According to DD-PBE0 on HSE06 geometries, the F_O–Al_La center in hexagonal lanthana (P-3m1) (charge 0, spin 1/2, on the O site with 6 La at a mean 2.73 Å, about C1 symmetry, nucleus: La with 7 O at 2.41 to 2.97 Å, 3.76 Å from the atom with the most spin) (remark: the cell is far too small for this state; the isotropic part lacks core polarization) has a ¹³⁹La isotropic hyperfine coupling constant of 21.6 MHz and an axial component T of the ¹³⁹La A-tensor (A∥ = a_iso + 2T) of 9.31 MHz.